Simulation summary

clean Mo(110) vs. amorphous Ta₂O₅ with 4.7 OH/nm², initial uptake of MoO2Cl2 after the inhibitor bis(dimethylamino)dimethylsilane (100 Pa; a full layer wherever it stays), precursor partial pressure 10 Pa by transition-state theory on optB88-vdW//r2SCAN+rVV10 (no better than guessing on published processes) (remark: r2SCAN+rVV10 missed its lab check on sticking probabilities; first steps on ideal surfaces, not a film's selectivity; one patch of a glass that a learned potential made; the slab has a lower form; this approach missed its lab check on selectivity; uptake on Mo(110) is rough) => log10 of the Mo(110)/Ta₂O₅ uptake rate ratio at 250 °C 10.2
diamond cubic Si (space group Fd-3m), C on Si's site next to Zn on Si's site, charge -1, spin 1/2, about Cs symmetry, nucleus: Si with 4 Si at 2.36 to 2.38 Å, 2.37 Å from the atom with the most spin, mean of 2 alike by r2SCAN on HSE06 geometries (remark: the isotropic part lacks core polarization) => ²⁹Si isotropic hf coupling (Axx + Ayy + Azz)/3 -21.3 MHz, anisotropic part b of the silicon-29 hyperfine interaction (where A∥ = a + 2b) -5.44 MHz
zinc-blende GaAs (space group F-43m), interstitial Ni, net spin 1 μB at charge +1 and 0 μB at charge 0, in a metastable form at charge 0 by DFT-r2SCAN (remark: one charge would lose its carrier to a band; such energies were too low in their lab check) => vertical transition energy for radiative electron capture, initial charge state +1 0.35 eV, vertical optical transition energy for hole ionization at q = +1 0.60 eV
diamond-cubic Ge (space group Fd-3m), C on Ge's site next to interstitial O, at the measured lattice, charge 0, atom: O with 2 Ge at 1.77 to 1.80 Å, part of the defect by DFT-r2SCAN => net Bader charge on O in the ground state -1.22 e